At the PBE0-D3(BJ) level, gaseous Mn(CO)5 shows a d_min(Mn-C), central atom to ligand of 1.802 Å, a largest Mn-C separation between central Mn and a ligand C of 1.841 Å, a q(Mn) of the central atom, IAO of 0.44 e and a net atomic charge of the central manganese atom by Bader partitioning of 0.93 e.
According to PBE0-D3(BJ), gaseous Mn(MeCp)(CO)3 has a d_min(Mn-C), central atom to ligand of 1.776 Å, a largest Mn-C separation between central Mn and a ligand C of 2.151 Å, a q(Mn) of the central atom, IAO of 0.56 e and a net atomic charge of the central manganese atom by Bader partitioning of 0.94 e.
At the ωB97X-D3(BJ) level, gaseous Mn(EtCp)2 (name: bis(ethylcyclopentadienyl)manganese) (remark: a ground state's spin is unsure) shows a shortest distance from the central manganese atom to a ligand carbon atom of 2.080 Å, a longest center-to-ligand Mn–C distance of 2.163 Å and a EtCp-Mn-EtCp angle of 180 degrees.
According to PBE0-D3(BJ), gaseous MnCp(C2Me2)(CO)2 (C2Me2: 2-butyne) has a d_min(Mn-C), central atom to ligand of 1.762 Å, a largest Mn-C separation between central Mn and a ligand C of 2.158 Å, a q(Mn) of the central atom, IAO of 0.65 e and a net atomic charge of the central manganese atom by Bader partitioning of 0.95 e.